Relaxed structures from a DFT study of the reaction CCl4(g) → CCl3* + Cl* (dissociative adsorption; CCl3 goes to the P atom and Cl to the In atom) at two bonded surface atoms (bare In and bare P) on clean InP(111)A-2×2

They can include metastable forms and reference structures, such as a clean host or a free molecule. Learned potentials proposed many of the starting structures, and made any amorphous part.

A slab (CCl4H9In45P48), relaxed in r2SCAN+rVV10 with the first 33 atoms held:
107
Lattice="14.4172 0 0 7.2086 12.4857 0 0 0 30" pbc="T T F"
H 7.209 0 6
H 3.604 2.081 6
H 10.813 2.081 6
H 14.417 4.162 6
H 3.604 6.243 6
H 10.813 6.243 6
H 7.209 8.324 6
H 10.813 10.405 6
H 18.022 10.405 6
P 0 0 7.43
P 7.209 0 7.43
P 3.604 2.081 7.43
P 10.813 2.081 7.43
P 7.209 4.162 7.43
P 14.417 4.162 7.43
P 3.604 6.243 7.43
P 10.813 6.243 7.43
P 7.209 8.324 7.43
P 14.417 8.324 7.43
P 10.813 10.405 7.43
P 18.022 10.405 7.43
In 2.403 0 8.28
In 9.611 0 8.28
In 6.007 2.081 8.28
In 13.216 2.081 8.28
In 2.403 4.162 8.28
In 9.611 4.162 8.28
In 6.007 6.243 8.28
In 13.216 6.243 8.28
In 9.611 8.324 8.28
In 16.82 8.324 8.28
In 6.007 10.405 8.28
In 13.216 10.405 8.28
P 2.461 0.001 10.837
P 5.975 2.034 10.834
P 13.186 2.133 10.836
P 9.669 4.163 10.833
P 16.813 4.164 10.796
P 13.183 6.195 10.837
P 5.977 6.297 10.834
P 9.612 8.333 10.797
P 16.876 8.324 10.837
P 20.393 10.357 10.837
P 13.185 10.457 10.837
P 16.82 12.482 10.798
In 12.035 0.003 11.635
In 1.19 2.062 11.636
In 8.399 2.096 11.621
In 4.821 4.165 11.622
In 8.402 6.231 11.62
In 15.604 6.263 11.635
In 12.036 8.327 11.636
In 8.396 10.428 11.635
In 15.605 10.385 11.636
In 4.806 0.002 11.818
In 12.013 4.162 11.816
In 19.222 8.325 11.818
P 12.001 0 14.192
P 8.42 2.065 14.172
P 15.622 2.093 14.192
P 4.782 4.163 14.172
P 15.622 6.235 14.192
P 8.419 6.263 14.17
P 11.999 8.326 14.193
P 8.414 10.397 14.192
P 15.623 10.416 14.193
P 4.808 0.004 14.344
P 12.011 4.164 14.342
P 4.807 8.323 14.344
In 14.415 0.002 15.011
In 7.206 4.164 14.951
In 14.414 8.325 15.01
In 7.256 0.006 15.141
In 10.788 2.044 15.14
In 3.581 2.121 15.14
In 14.456 4.164 15.138
In 3.582 6.204 15.138
In 10.785 6.282 15.139
In 7.256 8.323 15.142
In 10.791 10.372 15.138
In 17.999 10.439 15.137
P 7.204 4.165 17.518
P 14.415 0.003 17.614
P 14.413 8.327 17.612
P 7.507 0.009 17.728
P 10.655 1.821 17.725
P 3.452 2.347 17.727
P 14.713 4.165 17.724
P 3.456 5.983 17.728
P 10.654 6.502 17.725
P 7.51 8.322 17.729
P 10.66 10.148 17.723
P 17.871 10.663 17.725
In 2.584 0.005 17.794
In 5.919 1.941 17.789
In 13.118 2.24 17.794
In 9.771 4.16 17.793
In 13.117 6.087 17.794
In 5.922 6.392 17.79
In 17.001 8.323 17.795
In 5.917 10.247 17.793
In 13.125 10.566 17.792
Cl 7.849 2.507 20.842
Cl 5.657 4.405 20.937
Cl 8.401 5.353 20.879
C 7.318 4.077 21.48
Cl 7.369 4.046 23.247

A slab (CCl4H9In45P48), relaxed in r2SCAN+rVV10 with the first 33 atoms held:
107
Lattice="14.4172 0 0 7.2086 12.4857 0 0 0 30" pbc="T T F"
H 7.209 0 6
H 3.604 2.081 6
H 10.813 2.081 6
H 14.417 4.162 6
H 3.604 6.243 6
H 10.813 6.243 6
H 7.209 8.324 6
H 10.813 10.405 6
H 18.022 10.405 6
P 0 0 7.43
P 7.209 0 7.43
P 3.604 2.081 7.43
P 10.813 2.081 7.43
P 7.209 4.162 7.43
P 14.417 4.162 7.43
P 3.604 6.243 7.43
P 10.813 6.243 7.43
P 7.209 8.324 7.43
P 14.417 8.324 7.43
P 10.813 10.405 7.43
P 18.022 10.405 7.43
In 2.403 0 8.28
In 9.611 0 8.28
In 6.007 2.081 8.28
In 13.216 2.081 8.28
In 2.403 4.162 8.28
In 9.611 4.162 8.28
In 6.007 6.243 8.28
In 13.216 6.243 8.28
In 9.611 8.324 8.28
In 16.82 8.324 8.28
In 6.007 10.405 8.28
In 13.216 10.405 8.28
P 9.609 0.001 10.8
P 5.974 2.034 10.836
P 13.188 2.129 10.833
P 9.668 4.161 10.835
P 16.818 4.163 10.799
P 13.183 6.194 10.834
P 5.976 6.295 10.835
P 9.608 8.326 10.799
P 16.876 8.324 10.838
P 20.392 10.355 10.836
P 13.187 10.459 10.833
P 9.669 12.483 10.837
In 12.035 0 11.632
In 1.191 2.061 11.633
In 8.395 2.101 11.631
In 4.826 4.164 11.632
In 8.396 6.225 11.629
In 15.604 6.262 11.633
In 12.037 8.329 11.626
In 8.395 10.424 11.635
In 15.606 10.386 11.634
In 4.805 0 11.817
In 12.015 4.159 11.809
In 4.805 8.323 11.819
P 12.001 -0.001 14.186
P 1.206 2.089 14.19
P 8.412 2.072 14.187
P 4.79 4.163 14.187
P 15.619 6.234 14.189
P 8.417 6.251 14.183
P 12.002 8.33 14.178
P 8.412 10.393 14.194
P 15.624 10.416 14.191
P 4.806 0 14.342
P 12.016 4.154 14.331
P 4.808 8.322 14.346
In 14.413 0 15.009
In 7.204 4.163 15.007
In 14.412 8.327 15.005
In 7.253 0.003 15.141
In 10.787 2.041 15.135
In 3.582 2.118 15.136
In 14.458 4.16 15.137
In 17.994 6.205 15.134
In 10.8 6.277 15.112
In 7.257 8.317 15.143
In 10.789 10.367 15.135
In 18 10.441 15.134
P 14.41 0.007 17.613
P 7.2 4.168 17.602
P 14.409 8.33 17.608
P 7.503 0.003 17.728
P 10.649 1.834 17.712
P 3.449 2.343 17.721
P 14.714 4.162 17.724
P 17.852 5.986 17.721
P 10.672 6.524 17.676
P 7.491 8.32 17.737
P 10.651 10.144 17.722
P 17.865 10.67 17.721
In 2.579 0.002 17.789
In 5.913 1.93 17.79
In 13.111 2.244 17.794
In 9.784 4.188 17.805
In 13.123 6.087 17.782
In 5.896 6.393 17.792
In 16.994 8.33 17.788
In 20.327 10.256 17.793
In 13.115 10.564 17.789
Cl 8.629 6.608 20.694
Cl 9.756 3.931 20.878
C 9.692 5.563 21.636
Cl 11.327 6.238 21.659
Cl 9.093 5.387 23.289

A slab (CCl4H9In45P48), relaxed in r2SCAN+rVV10 with the first 33 atoms held:
107
Lattice="14.4172 0 0 7.2086 12.4857 0 0 0 30" pbc="T T F"
H 7.209 0 6
H 3.604 2.081 6
H 10.813 2.081 6
H 14.417 4.162 6
H 3.604 6.243 6
H 10.813 6.243 6
H 7.209 8.324 6
H 10.813 10.405 6
H 18.022 10.405 6
P 0 0 7.43
P 7.209 0 7.43
P 3.604 2.081 7.43
P 10.813 2.081 7.43
P 7.209 4.162 7.43
P 14.417 4.162 7.43
P 3.604 6.243 7.43
P 10.813 6.243 7.43
P 7.209 8.324 7.43
P 14.417 8.324 7.43
P 10.813 10.405 7.43
P 18.022 10.405 7.43
In 2.403 0 8.28
In 9.611 0 8.28
In 6.007 2.081 8.28
In 13.216 2.081 8.28
In 2.403 4.162 8.28
In 9.611 4.162 8.28
In 6.007 6.243 8.28
In 13.216 6.243 8.28
In 9.611 8.324 8.28
In 16.82 8.324 8.28
In 6.007 10.405 8.28
In 13.216 10.405 8.28
P 2.46 0 10.836
P 9.611 0.001 10.799
P 5.973 2.031 10.833
P 13.187 2.131 10.834
P 2.402 4.162 10.8
P 9.669 4.162 10.834
P 13.188 6.195 10.833
P 5.977 6.293 10.836
P 9.611 8.323 10.8
P 16.878 8.324 10.836
P 5.98 10.351 10.833
P 13.187 10.455 10.835
In 1.19 2.061 11.633
In 8.393 2.101 11.625
In 4.828 4.162 11.633
In 8.398 6.222 11.632
In 15.607 6.262 11.632
In 12.037 8.324 11.631
In 8.399 10.424 11.632
In 15.607 10.386 11.633
In 19.248 12.481 11.624
In 4.805 -0.001 11.816
In 12.016 4.164 11.809
In 4.805 8.323 11.816
P 1.207 2.09 14.191
P 8.41 2.072 14.178
P 4.795 4.162 14.19
P 15.624 6.233 14.189
P 8.415 6.251 14.188
P 12.003 8.323 14.187
P 8.417 10.393 14.189
P 15.624 10.415 14.19
P 19.215 12.483 14.176
P 4.807 0 14.341
P 12.017 4.168 14.33
P 19.222 8.326 14.342
In 7.21 4.161 15.012
In 14.416 8.323 15.007
In 7.208 12.483 15.007
In 7.255 0.002 15.137
In 10.792 2.047 15.101
In 3.583 2.118 15.137
In 14.46 4.162 15.137
In 3.583 6.205 15.134
In 10.79 6.281 15.138
In 7.253 8.321 15.135
In 10.793 10.366 15.134
In 18 10.447 15.136
P 7.211 4.157 17.616
P 14.417 8.32 17.611
P 7.208 12.479 17.612
P 10.651 1.794 17.661
P 3.453 2.336 17.723
P 14.704 4.152 17.726
P 3.452 5.977 17.719
P 10.657 6.491 17.717
P 7.51 8.317 17.722
P 10.663 10.139 17.719
P 17.872 10.661 17.726
P 14.719 12.484 17.724
In 5.916 1.922 17.794
In 13.108 2.223 17.777
In 9.803 4.14 17.808
In 13.118 6.084 17.788
In 5.916 6.392 17.79
In 17.002 8.318 17.789
In 5.918 10.241 17.792
In 13.126 10.559 17.79
In 9.793 12.48 17.79
Cl 12.341 3.699 20.806
Cl 9.448 3.983 20.953
Cl 10.678 1.389 21.356
C 10.865 3.116 21.624
Cl 10.978 3.467 23.35
